Computed values

We ran r2SCAN on a self-localized hole in monoclinic Bi₂(SeO₃)₂(SeO₄) (space group C2/c, No. 15) and found that its polaron binding energy is 0.77 eV, its height of the level above the top of the valence band is 1.86 eV, its lattice deformation energy is 1.09 eV and its hopping energy barrier E_hop is 0.27 eV.
When F on O's site in CaGeO3 (space group P-1) (site 2i at 0.36 0.88 0.62, in the growth that favours it most) is calculated with r2SCAN with HSE06 band edges, the defect formation energy at the valence band maximum (q = +1) is -2.18 eV, the defect formation energy at the valence band maximum (q = 0) is 2.01 eV and the defect formation energy at the valence band maximum (q = -1) is 5.25 eV.
When the Te_Bi defect in half-Heusler ScNiBi (in the growth limit that most favours this defect) is calculated with r2SCAN with HSE06 band edges, the formation energy (EF = Eg/2) is 0.34 eV.
We ran r2SCAN with HSE06 band edges on interstitial H in Na5Pr4Si4O16F (space group I-4) (in the growth that favours it most) and found that its formation energy (EF = Eg/2) is 1.29 eV.
When Ti vacancy in Mg3ZrTi2N6 (space group C2/m) (in the growth that favours it most) is calculated with r2SCAN with HSE06 band edges (remark: further charges may be stable; By its imaginary polar vibration the perfect crystal would distort at 0 K, and these numbers are for the undistorted form), the formation energy (EF = Eg/2) is 5.69 eV.
We ran r2SCAN on the (1 1 0) face of monoclinic LiSr₂Fe₂N₃ (space group C2/c, No. 15) (outermost layer FeN, subsurface Sr) and found that its surface formation energy is 1.06 J/m^2.
We ran r2SCAN+rVV10 on a chemically disordered alloy of Sn₀.₇₅₆Ca₀.₂₄₄Te (space group Fm-3m, No. 225) and found that its average Sn–Te bond length is 3.18 Å and its average Ca–Te bond length is 3.17 Å.
When Nᵢ migration in zircon-type ZrSiO₄ (q = +3) is calculated with r2SCAN, the 3D migration barrier is 2.53 eV.